Q: What does rev-vdW-DF2 give for H absorbed interstitially just under the (10-11) surface of Ru (H coverage 15.1 atoms/nm² (10 per cell), most weakly bound atom at its most stable subsurface site within 2.15 Å of the surface, the rest staying adsorbed)?
A: The vibrational frequency of H in the fixed host (lowest of three modes) is 926 cm⁻¹, the vibrational frequency of H in the fixed host (middle of three modes) is 998 cm⁻¹ and the vibrational frequency of H in the fixed host (highest of three modes) is 1075 cm⁻¹.

Q: What does rev-vdW-DF2 give for subsurface interstitial H under the Ti(0001) surface (1.9 H atoms/nm², most stable site 2.15 to 4.3 Å deep) (remark: magnetic, but relaxed without spin)?
A: The vibrational frequency of H in the fixed host (lowest of three modes) is 859 cm⁻¹, the vibrational frequency of H in the fixed host (middle of three modes) is 865 cm⁻¹ and the vibrational frequency of H in the fixed host (highest of three modes) is 983 cm⁻¹.

Task: estimate the rev-vdW-DF2 result for H absorbed interstitially just under the (100) surface of Rh (H coverage 15.5 atoms/nm² (9 per cell), most weakly bound atom at its most stable subsurface site within 2.15 Å of the surface, the rest staying adsorbed).
Answer: vibrational frequency of H in the fixed host (lowest of three modes) 589 cm⁻¹, vibrational frequency of H in the fixed host (middle of three modes) 608 cm⁻¹ and vibrational frequency of H in the fixed host (highest of three modes) 642 cm⁻¹